Computed values

We ran vdW-DF on Ni$_5$PtCu$_{10}$ [Cmmm, orthorhombic] (remark: doubtful) and found that its density of states within about 0.4 eV of the Fermi energy is 1.040 states/eV per atom.

We ran PBEsol+SOC on Be8HfSc3 [Fmmm] and found that its density of states within about 0.4 eV of the Fermi energy is 0.649 states/eV per atom.

We ran DFT (r2SCAN) on IrP (iridium monophosphide) [Pnma, orthorhombic] and found that its density of states within about 0.4 eV of the Fermi energy is 0.350 states/eV per atom.

We ran MGGAC on Ge$_3$NbO$_8$ [Cmmm, orthorhombic] (fixed Hf$_3$NbO$_8$ cell) and found that its density of states within about 0.4 eV of the Fermi energy is 0.163 states/eV per atom.

When MgCdCu4O6 [Pmm2] is calculated with DFT (r2SCAN), the density of states within about 0.4 eV of the Fermi energy is 0.322 states/eV per atom.

When güggenite (MgCu$_2$O$_3$) is calculated with optPBE-vdW (remark: doubtful: the average over energy may be far from the value at the Fermi level itself, and can even change the other way), the density of states within about 0.4 eV of the Fermi energy is 0.387 states/eV per atom.

We ran DFT-PBEsol on HfGa$_{12}$ [Fm$\bar{3}$m, cubic] and found that its density of states within about 0.4 eV of the Fermi energy is 0.407 states/eV per atom.

When TiHf$_2$TaO$_8$ [C222, orthorhombic] is calculated with DFT (LDA) (remark: not the ground state), the density of states within about 0.4 eV of the Fermi energy is 0.394 states/eV per atom, the spin polarization near the Fermi level is 54.95 % and the maximum local spin moment is 0.573 μ_B.

We ran BEEF-vdW on Mn$_4$Ru$_8$SbAs$_3$ [Pm$\bar{3}$m, cubic] and found that its density of states within about 0.4 eV of the Fermi energy is 0.607 states/eV per atom, its spin polarization near the Fermi level is 82.60 % and its maximum local spin moment is 3.492 μ_B.

When Hf$_5$In$_{11}$ [P4mm, tetragonal] is calculated with mBEEF, the density of states within about 0.4 eV of the Fermi energy is 0.389 states/eV per atom.

We ran hybrid DFT (HSE06) on Co$_3$GeTe$_4$ [I$\bar{4}$2m, tetragonal] (spin polarisation off) (remark: doubtful: it relaxed to a cell whose proportions differ from the given one's by over 8%) and found that its density of states within about 0.4 eV of the Fermi energy is 0.706 states/eV per atom.

When TiNiAl$_6$ [C2, monoclinic] (uniaxial strain ∥ [100]: -2.4%, transverse dimensions constant) is calculated with DFT (r2SCAN), the density of states within about 0.4 eV of the Fermi energy is 0.371 states/eV per atom, the strain energy per atom is 5.774 meV atom⁻¹ and the uniaxial stress σ (positive in tension) is -5.448 GPa.

We ran DFT (r2SCAN) on Ca$_2$ZrBiO$_6$ [P2$_1$/c, monoclinic] (fixed Sr$_2$ZrBiO$_6$ cell) and found that its density of states within about 0.4 eV of the Fermi energy is 0.220 states/eV per atom.

When Bi$_2$SbS$_4$ [Imma, orthorhombic] (ε_[100] = +2%, uniaxial) is calculated with hybrid DFT (HSE06), the density of states within about 0.4 eV of the Fermi energy is 0.295 states/eV per atom, the strain energy per atom is 0.601 meV atom⁻¹ and the uniaxial stress σ (positive in tension) is 0.298 GPa.

We ran OFR2 on Sc6GeTe4S [C2/m] and found that its density of states within about 0.4 eV of the Fermi energy is 0.554 states/eV per atom.

When Cd3Zn3SeTe5 [P2/m] (at 3 GPa) is calculated with DFT-PBEsol, the density of states within about 0.4 eV of the Fermi energy is 0.367 states/eV per atom.